First-principles data

1. tellurium-doped tetragonal-phase HfO2 (P42/nmc), doping level 3.12% of cation sites, zero pressure, one Hf31TeO64 SQS: DFT-r2SCAN (remark: not checked against measurements; the tetragonal cell has distorted in this method) min(a_pc, b_pc, c_pc) 5.075 Å, median of the three pseudocubic lattice parameters 5.106 Å, largest pseudocubic lattice parameter 5.203 Å
2. tetragonal (P42/nmc) HfO2 with In on 3.12% of the cation sites and Ta on 3.12% of the cation sites, stress-free, one quasi-random Hf30InTaO64 cell: DFT-r2SCAN (remark: not checked against measurements; the tetragonal cell has distorted in this method) min(a_pc, b_pc, c_pc) 5.065 Å, median of the three pseudocubic lattice parameters 5.091 Å, largest pseudocubic lattice parameter 5.201 Å
3. antipolar orthorhombic (Pbca) ZrO2 with Ce on 37.5% of the cation sites, stress-free, one quasi-random Zr20Ce12O64 cell: r²SCAN+rVV10 (remark: the antipolar phase is strongly distorted) min(a_pc, b_pc, c_pc) 5.235 Å, median of the three pseudocubic lattice parameters 5.239 Å, largest pseudocubic lattice parameter 5.326 Å
4. (Gd, Ta):ZrO2, antipolar orthorhombic Pbca, Gd/(all cations) = 3.12%, Ta/(all cations) = 3.12%, zero pressure, one Zr30GdTaO64 SQS: DFT-r2SCAN (remark: not checked against measurements) min(a_pc, b_pc, c_pc) 5.052 Å, median of the three pseudocubic lattice parameters 5.104 Å, largest pseudocubic lattice parameter 5.273 Å
5. P21/c HfO2 with 6.25% of the cations replaced by Er, charge-balanced by O vacancies at 1.56% site concentration, Hf30Er2O63 SQS supercell, one configuration, matched to the polar phase's (001) plane at +2% biaxial strain, own lowest-energy orientation: DFT (LDA) (remark: not checked against measurements) min(a_pc, b_pc, c_pc) 5.091 Å, median of the three pseudocubic lattice parameters 5.099 Å, largest pseudocubic lattice parameter 5.297 Å
6. aluminum-doped Hf0.5Zr0.5O2, antipolar orthorhombic phase (Pbca), 6.25% of cation sites doped, 1.56% of oxygen sites vacant as compensation, Hf15Zr15Al2O63 SQS supercell, one configuration, matched to the polar phase's (001) plane at -1% biaxial strain, own lowest-energy orientation: r²SCAN+rVV10 (remark: not checked against measurements) min(a_pc, b_pc, c_pc) 4.969 Å, median of the three pseudocubic lattice parameters 5.077 Å, largest pseudocubic lattice parameter 5.188 Å
7. monoclinic (P21/c) HfO2 with Te on 12.5% of the cation sites, stress-free, one quasi-random Hf28Te4O64 cell: DFT-HSE06 (remark: not checked against measurements) min(a_pc, b_pc, c_pc) 5.169 Å, median of the three pseudocubic lattice parameters 5.182 Å, largest pseudocubic lattice parameter 5.364 Å
8. cerium-doped tetragonal-phase Hf0.5Zr0.5O2 (P42/nmc), doping level 6.25% of cation sites, Hf15Zr15Ce2O64 SQS supercell, one configuration, matched to the polar phase's (111) plane at +3% biaxial strain, own lowest-energy orientation: DFT (LDA) (remark: not checked against measurements; the tetragonal cell is distorted, and is tetragonal only on average) min(a_pc, b_pc, c_pc) 5.076 Å, median of the three pseudocubic lattice parameters 5.112 Å, largest pseudocubic lattice parameter 5.203 Å
9. Hf0.5Zr0.5O2 in the tetragonal P42/nmc structure with Ga replacing 6.25% of the cations, charge-balanced by vacancies on 1.56% of the O sites, Hf15Zr15Ga2O63 SQS supercell, one configuration, matched to the polar phase's (001) plane at +1% biaxial strain, own lowest-energy orientation: DFT (LDA) (remark: not checked against measurements; the tetragonal cell is distorted, and is tetragonal only on average) min(a_pc, b_pc, c_pc) 4.989 Å, median of the three pseudocubic lattice parameters 5.035 Å, largest pseudocubic lattice parameter 5.237 Å
10. monoclinic (P21/c) HfO2 with Gd on 6.25% of the cation sites, Si on 3.12% of the cation sites and compensating vacancies on 1.56% of the O sites, stress-free, one quasi-random Hf29Gd2SiO63 cell: r²SCAN+rVV10 (remark: not checked against measurements) min(a_pc, b_pc, c_pc) 5.121 Å, median of the three pseudocubic lattice parameters 5.184 Å, largest pseudocubic lattice parameter 5.307 Å
11. lanthanum and scandium co-doped monoclinic Hf0.5Zr0.5O2 (P21/c) on 3.12% and 3.12% of cation sites respectively, with 1.56% of O sites vacant for charge compensation, zero pressure, one Hf15Zr15LaScO63 SQS: DFT (LDA) (remark: not checked against measurements) min(a_pc, b_pc, c_pc) 5.078 Å, median of the three pseudocubic lattice parameters 5.171 Å, largest pseudocubic lattice parameter 5.238 Å
12. monoclinic (P21/c) HfO2 with Pr on 6.25% of the cation sites and compensating vacancies on 1.56% of the O sites, stress-free, one quasi-random Hf30Pr2O63 cell: DFT-HSE06 (remark: not checked against measurements) min(a_pc, b_pc, c_pc) 5.154 Å, median of the three pseudocubic lattice parameters 5.212 Å, largest pseudocubic lattice parameter 5.324 Å
13. Lu/Nb co-substituted HfO2 (monoclinic, P21/c) with cation fractions of 3.12% and 3.12%, respectively, zero pressure, one Hf30LuNbO64 SQS: DFT-r2SCAN (remark: not checked against measurements) min(a_pc, b_pc, c_pc) 5.115 Å, median of the three pseudocubic lattice parameters 5.184 Å, largest pseudocubic lattice parameter 5.296 Å
14. Hf0.5Zr0.5O2:Ge (6.25 cat%) in the monoclinic P21/c phase, Hf15Zr15Ge2O64 SQS supercell, one configuration, matched to the polar phase's (001) plane at -3% biaxial strain, own lowest-energy orientation: DFT (LDA) (remark: not checked against measurements) min(a_pc, b_pc, c_pc) 4.827 Å, median of the three pseudocubic lattice parameters 5.058 Å, largest pseudocubic lattice parameter 5.349 Å
15. P21/c HfO2 with 6.25% of the cations replaced by In, charge-balanced by O vacancies at 1.56% site concentration, Hf30In2O63 SQS supercell, one configuration, matched to the polar phase's (111) plane at +2% biaxial strain, own lowest-energy orientation: DFT-PBEsol (remark: not checked against measurements) min(a_pc, b_pc, c_pc) 4.940 Å, median of the three pseudocubic lattice parameters 5.111 Å, largest pseudocubic lattice parameter 5.301 Å
16. tetragonal (P42/nmc) ZrO2 with Y on 6.25% of the cation sites and F on 3.12% of the anion sites, stress-free, one quasi-random Zr30Y2O62F2 cell: r²SCAN+rVV10 (remark: not checked against measurements) min(a_pc, b_pc, c_pc) 5.102 Å, median of the three pseudocubic lattice parameters 5.104 Å, largest pseudocubic lattice parameter 5.216 Å
17. 6.25 cat.% Si-doped tetragonal HfO2 (P42/nmc), dopants filling adjacent cation planes in turn normal to the polar-phase c axis, Hf30Si2O64 supercell, cell shape and volume relaxed to zero stress: DFT-HSE06 (remark: not checked against measurements; the tetragonal cell is distorted, and is tetragonal only on average) min(a_pc, b_pc, c_pc) 5.031 Å, median of the three pseudocubic lattice parameters 5.064 Å, largest pseudocubic lattice parameter 5.206 Å
18. P21/c Hf0.5Zr0.5O2 with 3.12% of the cations replaced by Ca, charge-balanced by O vacancies at 1.56% site concentration, zero pressure, one Zr16Hf15CaO63 SQS: DFT (LDA) (remark: not checked against measurements) min(a_pc, b_pc, c_pc) 5.080 Å, median of the three pseudocubic lattice parameters 5.163 Å, largest pseudocubic lattice parameter 5.242 Å
19. monoclinic (P21/c) Hf0.5Zr0.5O2 with Cr on 18.8% of the cation sites and compensating vacancies on 4.69% of the O sites, stress-free, one quasi-random Hf13Zr13Cr6O61 cell: r²SCAN+rVV10 (remark: not checked against measurements; the atoms moved further after the cell was relaxed, which leaves some stress) min(a_pc, b_pc, c_pc) 5.090 Å, median of the three pseudocubic lattice parameters 5.107 Å, largest pseudocubic lattice parameter 5.264 Å
20. Ca-doped polar orthorhombic HfO2 (Pca2₁) with Ca on 3.12% of cation sites and charge-compensating vacancies on 1.56% of O sites, Hf31CaO63 SQS supercell, one configuration, matched to the polar phase's (111) plane at -1% biaxial strain, own lowest-energy orientation: DFT-PBEsol (remark: not checked against measurements) min(a_pc, b_pc, c_pc) 5.006 Å, median of the three pseudocubic lattice parameters 5.046 Å, largest pseudocubic lattice parameter 5.209 Å
21. cation-anion co-doped m-ZrO2 (P21/c), Sc on 12.5% of cation sites, F on 6.25% of anion sites, zero pressure, one Zr28Sc4O60F4 SQS: DFT-r2SCAN (remark: not checked against measurements) min(a_pc, b_pc, c_pc) 5.162 Å, median of the three pseudocubic lattice parameters 5.202 Å, largest pseudocubic lattice parameter 5.337 Å
22. monoclinic (P21/c) Hf0.5Zr0.5O2 with Gd on 12.5% of the cation sites, Ce on 6.25% of the cation sites and compensating vacancies on 3.12% of the O sites, stress-free, one quasi-random Hf13Zr13Gd4Ce2O62 cell: DFT-r2SCAN (remark: not checked against measurements) min(a_pc, b_pc, c_pc) 5.216 Å, median of the three pseudocubic lattice parameters 5.249 Å, largest pseudocubic lattice parameter 5.377 Å
23. Ca/W co-substituted Hf0.5Zr0.5O2 (monoclinic, P21/c) with cation fractions of 6.25% and 6.25%, respectively, zero pressure, one Hf14Zr14Ca2W2O64 SQS: DFT-r2SCAN (remark: not checked against measurements) min(a_pc, b_pc, c_pc) 5.142 Å, median of the three pseudocubic lattice parameters 5.206 Å, largest pseudocubic lattice parameter 5.315 Å
24. cation–anion co-doped tetragonal Hf0.5Zr0.5O2 (P42/nmc) with Y on 6.25% of cation sites and F on 3.12% of anion sites, zero pressure, one Hf15Zr15Y2O62F2 SQS: DFT-r2SCAN (remark: not checked against measurements; the tetragonal cell has distorted in this method) min(a_pc, b_pc, c_pc) 5.108 Å, median of the three pseudocubic lattice parameters 5.115 Å, largest pseudocubic lattice parameter 5.224 Å
25. monoclinic HfO2 (P21/c) with 3.12% of its metal sites occupied by Si and 1.56% of its O sites empty, the vacancies being uncompensated, zero pressure, one Hf31SiO63 SQS: DFT (LDA) (remark: not checked against measurements) min(a_pc, b_pc, c_pc) 5.061 Å, median of the three pseudocubic lattice parameters 5.123 Å, largest pseudocubic lattice parameter 5.234 Å
26. ZrO2, tetragonal, S.G. P42/nmc, in-plane cell vectors of the polar phase's (111) plane scaled by -2% biaxial strain, own orientation of lowest energy: r²SCAN+rVV10 (remark: not checked against measurements) min(a_pc, b_pc, c_pc) 5.062 Å, median of the three pseudocubic lattice parameters 5.064 Å, largest pseudocubic lattice parameter 5.206 Å
27. Gd-doped polar orthorhombic ZrO2 (Pca2₁) with Gd on 6.25% of cation sites and charge-compensating vacancies on 1.56% of O sites, Zr30Gd2O63 SQS supercell, one configuration, matched to the polar phase's (111) plane at +2% biaxial strain, own lowest-energy orientation: r²SCAN+rVV10 (remark: not checked against measurements) min(a_pc, b_pc, c_pc) 5.129 Å, median of the three pseudocubic lattice parameters 5.162 Å, largest pseudocubic lattice parameter 5.318 Å
28. antipolar orthorhombic (Pbca) ZrO2 with Si on 6.25% of the cation sites, with the dopants filling adjacent cation planes in turn, normal to the polar phase's c axis, Zr30Si2O64 supercell, cell shape and volume relaxed to zero stress: r²SCAN+rVV10 (remark: not checked against measurements) min(a_pc, b_pc, c_pc) 5.028 Å, median of the three pseudocubic lattice parameters 5.080 Å, largest pseudocubic lattice parameter 5.274 Å
29. lanthanum and germanium co-doped monoclinic ZrO2 (P21/c) on 12.5% and 6.25% of cation sites respectively, with 3.12% of O sites vacant for charge compensation, zero pressure, one Zr26La4Ge2O62 SQS: DFT (LDA) (remark: not checked against measurements) min(a_pc, b_pc, c_pc) 5.159 Å, median of the three pseudocubic lattice parameters 5.213 Å, largest pseudocubic lattice parameter 5.240 Å
30. aluminum and titanium co-doped monoclinic HfO2 (P21/c) on 6.25% and 3.12% of cation sites respectively, with 1.56% of O sites vacant for charge compensation, zero pressure, one Hf29Al2TiO63 SQS: DFT-PBEsol (remark: not checked against measurements) min(a_pc, b_pc, c_pc) 5.085 Å, median of the three pseudocubic lattice parameters 5.131 Å, largest pseudocubic lattice parameter 5.274 Å
31. tetragonal (P42/nmc) Hf0.5Zr0.5O2 with Sr on 6.25% of the cation sites and compensating vacancies on 3.12% of the O sites, clamped to the polar phase's (111) plane at -2% biaxial strain, in its own lowest orientation, one quasi-random Hf15Zr15Sr2O62 cell: DFT (LDA) (remark: not checked against measurements; the tetragonal cell is distorted, and is tetragonal only on average) min(a_pc, b_pc, c_pc) 5.038 Å, median of the three pseudocubic lattice parameters 5.052 Å, largest pseudocubic lattice parameter 5.116 Å
32. P21/c ZrO2 with 3.12% of the cations replaced by Ba, charge-balanced by O vacancies at 1.56% site concentration, Zr31BaO63 SQS supercell, one configuration, matched to the polar phase's (001) plane at +3% biaxial strain, own lowest-energy orientation: DFT-PBEsol (remark: not checked against measurements) min(a_pc, b_pc, c_pc) 5.120 Å, median of the three pseudocubic lattice parameters 5.204 Å, largest pseudocubic lattice parameter 5.434 Å